First-principles data

| formula | symmetry | case | functional | remark | principal ⁸⁹Y hyperfine value (smallest in size) [MHz] | principal ⁸⁹Y hyperfine value (middle in size) [MHz] | principal ⁸⁹Y hyperfine value (largest in size) [MHz] |
|---|---|---|---|---|---|---|---|
| cubic Y2O3 | Ia-3, #206 | Al dopant on an Y site next to an O vacancy, charge -1, spin 1/2, on the Y site with 6 O at a mean 2.28 Å, about C1 symmetry, nucleus: Y with 5 O at 2.24 to 2.36 Å, with the most spin | hybrid DFT (HSE06) | hardly checked against measurements for such a metal; the orbital term is left out, and may be large; the isotropic part lacks core polarization | -10.9 | -15.7 | -25.6 |